DFT (r2SCAN) run on TiTa₆Rh intermetallic [Amm2] finished: ⟨q_Bader⟩(Ti) = 1.10 e, ⟨q_Bader⟩(Ta) = 0.06 e, ⟨q_Bader⟩(Rh) = -1.44 e
DFT (r2SCAN) run on magnesium rhodium phosphide (Mg₂Rh₂P) [P4/mbm] finished: formation energy per atom = -0.67 eV per atom
DFT (r2SCAN) run on Co₅In intermetallic [Cmmm] finished: Fermi-level DOS projected onto Co 3d orbitals (per eV per Co atom) = 0.89, Fermi-level DOS projected onto In 5s orbitals (per eV per In atom) = 0.044, Fermi-level DOS projected onto In 5p orbitals (per eV per In atom) = 0.24
DFT (r2SCAN) run on VMnCoGa intermetallic [P4̄3m] finished: atomic volume = 12.3 Å³/atom
DFT (r2SCAN) run on La₂Pt₆Sn intermetallic [C2/m] finished: imaginary dielectric function ε_2 (interband only) at 0.5 eV = 46, imaginary dielectric function ε_2 (interband only) at 0.75 eV = 33, imaginary dielectric function ε_2 (interband only) at 1 eV = 33, imaginary dielectric function ε_2 (interband only) at 1.25 eV = 33, imaginary dielectric function ε_2 (interband only) at 1.5 eV = 30, imaginary dielectric function ε_2 (interband only) at 2 eV = 21
r2SCAN+rVV10 run on C₆Br₂F₄ [P2₁/c] finished: number of electrons in occupied 2p states per C atom = 2.4, normalized first moment of the occupied C 2p projected density of states about the VBM = -5.64 eV, number of electrons in occupied 4p states per Br atom = 5.0, normalized first moment of the occupied Br 4p projected density of states about the VBM = -2.32 eV, number of electrons in occupied 2p states per F atom = 5.2, normalized first moment of the occupied F 2p projected density of states about the VBM = -6.15 eV
hybrid DFT (HSE06) run on K8As2Se [Immm] finished: calculated min. direct gap = 1.12 eV, calculated SOC-corrected band gap = 1.06 eV
DFT (r2SCAN) run on strontium palladium silicide (SrPd₁₁Si) [C2/m] finished: atomic volume = 16.4 Å³/atom
DFT (r2SCAN) run on zirconium nickel ruthenium boride (ZrNiRu₂B) [P4/mmm] finished: fractional change in magnetic moment per fractional change in volume = 1.20, modulus of hydrostatic compression = 232 GPa
DFT (r2SCAN) run on Pd12Au6Al [R-3] finished: atomic volume = 15.6 Å³/atom
DFT (r2SCAN) run on Rb₄PoO₄ [P1̄] finished: energy above hull (E_hull) = 0.0 meV/atom, cohesive energy E_c = 3.21 eV per atom, density ρ = 4.83 g cm⁻³, energy of formation including the spin-orbit interaction = -1.311 eV per atom
DFT (r2SCAN) run on LaCo₄Sn₆ intermetallic [I4̄2m] finished: plasma frequency = 2.36 eV, Fermi velocity v_F (rms) = 2.89 ×10⁵ m/s, interconnect figure of merit ρλ = 30.1 ×10⁻¹⁶ Ω m², ħω_p,min = 1.97 eV, largest principal plasma frequency = 2.53 eV, product of bulk resistivity and mean free path (ρ_0λ) along the optimal axis = 26.7 ×10⁻¹⁶ Ω m²
DFT (r2SCAN) run on Y₃Ni₂PdIn₃ intermetallic [P6̄2m] finished: density of states at the Fermi level = 0.80 per eV per atom
r2SCAN+rVV10 run on AlNb4Te4 [Pbam] finished: nearest-neighbour spacing d(Al–Al) = 2.43 Å, first-neighbor distance r(Al–Nb) = 2.67 Å, first-neighbor distance r(Nb–Te) = 2.83 Å
DFT (r2SCAN) run on Sr2YIrO6 [Fm-3m] finished: R at λ = 450 nm = 23 %, R at λ = 550 nm = 16 %, R at λ = 633 nm = 13 %, R at λ = 650 nm = 12 %
DFT (r2SCAN) run on Zr₂AuIn intermetallic [P4/mmm] finished: formation energy per atom = -0.49 eV per atom